{"formula": "α-cristobalite SiO2(101) with 4.9 single silanols per nm²", "case": "those unreacted O-H bonds that were held in place (4 per cell) around the step O-Hf(C5H5)2Cl* + H2O → O-Hf(C5H5)2(OH)* + HCl (earlier: HfCp2Cl2 binds at O-H and loses Cl as HCl), 1.6 nm² cell", "xc": "finite-field PBEsol", "remark": "not checked against measurements; another conformer than in r2SCAN+rVV10; the product may have lower forms; each bond is taken as a local mode", "summed infrared intensity of their stretches (after the step, field normal to the surface) [km/mol]": 144}
{"formula": "(2×1)-reconstructed Si(100) surface with each dimer atom capped by a single H", "case": "those unreacted Si-H bonds that were held in place (3 per cell) around the step Si-H* + Hf(MeCp)2Me(OMe) → Si-Hf(MeCp)2(OMe)* + CH4, simulation cell of 1.2 nm²", "xc": "finite-field PBEsol", "remark": "not checked against measurements; the product may have lower forms; each bond is taken as a local mode", "summed infrared intensity of their stretches (after the step, field normal to the surface) [km/mol]": 29}